{"formula": "Li2Fe2Cl7", "sg": "C2/m", "xc": "r²SCAN+U+rVV10", "electron band mass [m_e]": 3.30}
{"formula": "SrGeV2O8", "sg": "P-3", "xc": "r²SCAN", "electron band mass [m_e]": 4.00}
{"formula": "K2CaCu2Cl6", "sg": "C2/m", "xc": "r²SCAN+rVV10", "electron band mass [m_e]": 0.53}
{"formula": "orthorhombic yttrium orthoferrite", "sg": "Pnma", "xc": "r²SCAN+U", "electron band mass [m_e]": 4.00}